Simulation summary

r2SCAN+rVV10 on r2SCAN geometries predicts that (111) cleavage with Pb replacing Cu atoms at the fracture plane in copper (space group Fm3̄m, cubic) (4.52 Pb atoms/nm² (1 per 4 primitive surface cells), charge-neutral supercell, cleaved between atomic layers 2.06 Å apart) (remark: not checked against measurements) has a change in unrelaxed cleavage energy per Pb atom with respect to the pristine crystal of -1.61 eV, a critical stress σc for rigid cleavage, estimated at the r²SCAN peak-stress opening of 16.0 GPa and a relative change in cohesive strength vs. the pure crystal (estimated at the r2SCAN peak-stress separation) of -33.4 %.